| crystal | symmetry | case | theory | remark | mean atomic volume [A^3/atom] |
|---|---|---|---|---|---|
| tetragonal Ca₂MgNi₄Al₃ | P-4m2 | uniaxial [001] strain of -0.8% | PET-OMAD-S (machine-learned potential) | - | 17 |
| cubic VSi | P2₁3 | - | AM05 | - | 13 |
| BaCo2Si | P63/mmc | - | r2SCAN meta-GGA | doubtful | 21 |
| trigonal TiNb₃Co₈ | P3m1 | - | PET-OMat-S (machine-learned potential) | - | 13 |
| tetragonal Mn₂RhAuSb₂ | P-4m2 | - | MACE-MPA-0 (machine-learned potential) | - | 21 |
| monoclinic La₄IrO₇ | C2/m | uniaxial [010] strain of -4.5% | SevenNet-0 (machine-learned potential) | - | 16 |
| orthorhombic NiCuAl | Imma | at a pressure of 6 GPa | HSE06 hybrid DFT | - | 12 |
| Ag2AuIn4 | C2/m | - | r2SCAN meta-GGA | - | 23 |